Calculated properties

bare W(110), tricarbonyl(trimethylenemethane)ruthenium adsorbed on a full inhibitor layer of butanethiol (bound by BuSH → C4H9S* + ½ H2; 6.1 per nm²), less one molecule per cell,, 1.48 nm² cell by transition-state theory on r2SCAN+rVV10 (remark: not checked against measurements; the reference layer relaxed to a lower form; with estimated vibrations) => Arrhenius activation energy of molecular desorption (250 °C) 0.47 eV, log10 of the prefactor of molecular desorption in s⁻¹ (250 °C) 17.6, log10 of the rate constant of molecular desorption in s⁻¹ (150 °C) 11.9, log10 of the rate constant of molecular desorption in s⁻¹ (250 °C) 13.0
bare amorphous HfO2, tetrakis(dimethylamido)hafnium adsorbed on a full inhibitor layer of aniline (bound by aniline → C6H6N* + H*; 1.7 per nm²), 1.19 nm² cell by transition-state theory on ωB97M-V//r2SCAN+rVV10 (remark: not checked against measurements; one patch of a glass that a learned potential made; with estimated vibrations) => Arrhenius activation energy of molecular desorption (250 °C) 1.85 eV, log10 of the rate constant of molecular desorption in s⁻¹ (150 °C) 0.9, log10 of the rate constant of molecular desorption in s⁻¹ (250 °C) 5.1, log10 of the rate constant of molecular desorption in s⁻¹ (350 °C) 8.0
amorphous SiO2 with 4.1 OH per nm², bis(N,N'-diisopropylacetamidinato)cobalt adsorbed, 1.45 nm² cell by transition-state theory on optB88-vdW//r2SCAN+rVV10 (remark: not checked against measurements; one patch of a glass that a learned potential made; the slab has a lower form) => Arrhenius activation energy of molecular desorption (250 °C) 1.77 eV, log10 of the rate constant of molecular desorption in s⁻¹ (150 °C) -0.1, log10 of the rate constant of molecular desorption in s⁻¹ (250 °C) 4.0, log10 of the rate constant of molecular desorption in s⁻¹ (350 °C) 6.7, log10 of the rate constant of molecular desorption in s⁻¹ (450 °C) 8.7
Si(100)-(2×1), with one Cl on each dimer atom, (1-ethyl-1,4-cyclohexadiene)(ethylbenzene)ruthenium adsorbed, 1.18 nm² cell by transition-state theory on rev-vdW-DF2//r2SCAN+rVV10 (remark: not checked against measurements; an electron probably moves on adsorption; crowded by its periodic images) => Arrhenius activation energy of molecular desorption (250 °C) 0.57 eV, log10 of the rate constant of molecular desorption in s⁻¹ (150 °C) 11.2, log10 of the rate constant of molecular desorption in s⁻¹ (250 °C) 12.6
clean Ru(0001), bis(cyclopentadienyl)dimethylhafnium adsorbed on a full inhibitor layer of butanal (bound by butanal → C4H7O* + ½ H2; 3.8 per nm²), supercell area of 1.57 nm² by transition-state theory on r2SCAN+rVV10 (remark: not checked against measurements; with estimated vibrations) => Arrhenius activation energy of molecular desorption (250 °C) 0.61 eV, log10 of the prefactor of molecular desorption in s⁻¹ (250 °C) 17.8, log10 of the rate constant of molecular desorption in s⁻¹ (150 °C) 10.5, log10 of the rate constant of molecular desorption in s⁻¹ (250 °C) 11.9, log10 of the rate constant of molecular desorption in s⁻¹ (350 °C) 12.8
amorphous Al2O3 film surface with an areal OH density of 7.2/nm², (cyclopentadienyl)indium adsorbed on a full inhibitor layer of aniline (bound by aniline + OH* → C6H6N* + H2O; 4.5 per nm²), less one molecule per cell,, supercell area of 1.11 nm² by transition-state theory on optB88-vdW//r2SCAN+rVV10 (remark: not checked against measurements; one patch of a glass that a learned potential made; the slab has a lower form; with estimated vibrations) => Arrhenius activation energy of molecular desorption (250 °C) 0.44 eV, log10 of the rate constant of molecular desorption in s⁻¹ (150 °C) 10.9, log10 of the rate constant of molecular desorption in s⁻¹ (250 °C) 11.9, log10 of the rate constant of molecular desorption in s⁻¹ (350 °C) 12.6
amorphous Si3N4 with 4.3×10¹⁴ cm⁻² NH2 and 4.3×10¹⁴ cm⁻² NH, bis(ethylcyclopentadienyl)ruthenium adsorbed on a full inhibitor layer of (3-aminopropyl)triethoxysilane (bound by APTES → SiC9H22NO3* + H*; 1.7 per nm²), supercell area of 1.16 nm² by transition-state theory on rev-vdW-DF2//r2SCAN+rVV10 (remark: not checked against measurements; one patch of a glass that a learned potential made; the reference layer relaxed to a lower form; the slab has a lower form; with estimated vibrations) => Arrhenius activation energy of molecular desorption (250 °C) 0.67 eV, log10 of the rate constant of molecular desorption in s⁻¹ (150 °C) 10.3, log10 of the rate constant of molecular desorption in s⁻¹ (250 °C) 11.8, log10 of the rate constant of molecular desorption in s⁻¹ (350 °C) 12.8
clean Cu(100), tricarbonyl(trimethylenemethane)ruthenium adsorbed on a full inhibitor layer of aniline (bound by aniline → C6H6N* + ½ H2; 3.9 per nm²), supercell area of 1.01 nm² by transition-state theory on r2SCAN+rVV10 (remark: not checked against measurements; with estimated vibrations) => Arrhenius activation energy of molecular desorption (250 °C) 0.51 eV, log10 of the prefactor of molecular desorption in s⁻¹ (250 °C) 17.6, log10 of the rate constant of molecular desorption in s⁻¹ (150 °C) 11.4, log10 of the rate constant of molecular desorption in s⁻¹ (250 °C) 12.6
Ru(0001) surface covered by disordered RuO2 with 3.8 OH/nm² (Ru native-oxide model), MoCl5 adsorbed on a full inhibitor layer of butanethiol (bound by BuSH + OH* → C4H9S* + H2O; 3.8 per nm²), less one molecule per cell,, supercell area of 1.57 nm² by transition-state theory on r2SCAN+rVV10 (remark: not checked against measurements; it binds more strongly between the inhibitors; its electronic state is in doubt; one patch of a glass that a learned potential made; rates may be too high at low temperature; the adsorbed precursor is ionized, so this holds only at about one per cell; the reference layer relaxed to a lower form; with estimated vibrations) => Arrhenius activation energy of molecular desorption (400 °C) 0.97 eV, log10 of the prefactor of molecular desorption in s⁻¹ (400 °C) 16.8, log10 of the rate constant of molecular desorption in s⁻¹ (250 °C) 7.5, log10 of the rate constant of molecular desorption in s⁻¹ (400 °C) 9.6, log10 of the rate constant of molecular desorption in s⁻¹ (550 °C) 10.9
clean Mo(110), MoF6 adsorbed on a full inhibitor layer of trimethoxy(propyl)silane (bound by Si(nPr)(OMe)3 → SiC5H13O2* + CH2O* + ½ H2; 2.0 per nm²), supercell area of 1.54 nm² by transition-state theory on optB88-vdW//r2SCAN+rVV10 (remark: not checked against measurements; it binds more strongly between the inhibitors; the adsorbed precursor is ionized, so this holds only at about one per cell; with estimated vibrations) => Arrhenius activation energy of molecular desorption (400 °C) 1.89 eV, log10 of the rate constant of molecular desorption in s⁻¹ (250 °C) -2.9, log10 of the rate constant of molecular desorption in s⁻¹ (400 °C) 1.2, log10 of the rate constant of molecular desorption in s⁻¹ (550 °C) 3.8
bare TiN(100), tricarbonyl(trimethylenemethane)ruthenium adsorbed on a full inhibitor layer of diethyl sulfide (bound by Et2S → C2H5S* + C2H5*; 2.2 per nm²), less one molecule per cell,, 1.78 nm² cell by transition-state theory on optB88-vdW//r2SCAN+rVV10 (remark: not checked against measurements; with estimated vibrations) => Arrhenius activation energy of molecular desorption (250 °C) 1.17 eV, log10 of the rate constant of molecular desorption in s⁻¹ (150 °C) 5.4, log10 of the rate constant of molecular desorption in s⁻¹ (250 °C) 8.1, log10 of the rate constant of molecular desorption in s⁻¹ (350 °C) 9.9
wurtzite CoO(0001) with 5.7 bridging OH per nm² (a model of cobalt's native oxide), Mo(C6H6)2 adsorbed, 1.40 nm² cell by transition-state theory on HSE06-D3(BJ)//r2SCAN+rVV10 (remark: not checked against measurements; a structure isn't fully relaxed) => Arrhenius activation energy of molecular desorption (250 °C) 0.67 eV, log10 of the rate constant of molecular desorption in s⁻¹ (150 °C) 8.5, log10 of the rate constant of molecular desorption in s⁻¹ (250 °C) 10.1, log10 of the rate constant of molecular desorption in s⁻¹ (350 °C) 11.1, log10 of the rate constant of molecular desorption in s⁻¹ (450 °C) 11.8
OH-functionalized 4H-SiC(0001) with one group on each top-layer Si atom, (cyclopentadienyl)tris(dimethylamido)hafnium adsorbed, supercell area of 0.98 nm² by transition-state theory on r2SCAN+rVV10 (remark: not checked against measurements; on the hexagonally stacked one of this polytype's two terraces) => Arrhenius activation energy of molecular desorption (250 °C) 0.65 eV, log10 of the prefactor of molecular desorption in s⁻¹ (250 °C) 19.1, log10 of the rate constant of molecular desorption in s⁻¹ (150 °C) 11.3, log10 of the rate constant of molecular desorption in s⁻¹ (250 °C) 12.8
clean Pt(111), tris(acetylacetonato)ruthenium adsorbed, supercell area of 1.67 nm² by transition-state theory on rev-vdW-DF2//r2SCAN+rVV10 (remark: this method missed its lab check on desorption; its electronic state is in doubt; the adsorbed molecule has a nearly broken bond) => Arrhenius activation energy of molecular desorption (250 °C) 2.24 eV, log10 of the rate constant of molecular desorption in s⁻¹ (150 °C) -5.0, log10 of the rate constant of molecular desorption in s⁻¹ (250 °C) 0.1, log10 of the rate constant of molecular desorption in s⁻¹ (350 °C) 3.6, log10 of the rate constant of molecular desorption in s⁻¹ (450 °C) 6.0
OH-terminated a-MoO3 (4.1 OH/nm²) as a model for molybdenum native oxide, MoCl5 adsorbed on a full inhibitor layer of pyridine (bound by pyridine → C5H4N* + H*; 2.0 per nm²), supercell area of 1.46 nm² by transition-state theory on r2SCAN+rVV10 (remark: not checked against measurements; its electronic state is in doubt; one patch of a glass that a learned potential made; with estimated vibrations) => Arrhenius activation energy of molecular desorption (400 °C) 1.90 eV, log10 of the prefactor of molecular desorption in s⁻¹ (400 °C) 16.9, log10 of the rate constant of molecular desorption in s⁻¹ (250 °C) -1.5, log10 of the rate constant of molecular desorption in s⁻¹ (400 °C) 2.6, log10 of the rate constant of molecular desorption in s⁻¹ (550 °C) 5.2
Cu native-oxide surrogate, Cu2O(100) with 5.6 bridging OH per square nanometer, HfCl4 adsorbed on a full inhibitor layer of bis(dimethylamino)dimethylsilane (bound by SiMe2(NMe2)2 + H* → SiC4H12N* + C2H7N; 1.4 per nm²), less one molecule per cell,, supercell area of 1.43 nm² by transition-state theory on r2SCAN+rVV10 (remark: not checked against measurements; with estimated vibrations) => Arrhenius activation energy of molecular desorption (250 °C) 1.86 eV, log10 of the prefactor of molecular desorption in s⁻¹ (250 °C) 17.1, log10 of the rate constant of molecular desorption in s⁻¹ (150 °C) -5.1, log10 of the rate constant of molecular desorption in s⁻¹ (250 °C) -0.8, log10 of the rate constant of molecular desorption in s⁻¹ (350 °C) 2.0